Computed values

r²SCAN run on KLiZnO2 [C2/m], +2.4% uniaxial strain along [001] finished: lattice constant a = 10.77 Å, length of lattice vector b = 3.322 Å, c = 8.402 Å, crystallographic density D_x = 3.686 g cm⁻³, mean nearest-neighbor separation = 2.123 Å, smallest first-neighbour distance of oxygen = 1.922 Å